DFT results

r²SCAN+U run on Bi3MoO7 (C2) finished: me* along b = 2.4 m_0, electron effective mass along [100] = 3.3 m_0, out-of-plane (⊥ ab) electron effective mass m* = 13 m_0
DFT-r2SCAN run on Al8La (I4/mmm) finished: formation energy = -0.06 eV/atom
r²SCAN+rVV10 run on C12H18Cl4N4Zn (P-1) finished: energy above hull (E_hull) = 135 meV/atom, E_coh = 4.45 eV/atom, crystallographic density Dx = 1.65 g cm⁻³
DFT-r2SCAN run on ZrAu2Ge (P4/mmm) finished: volume per atom = 18.4 Å³/atom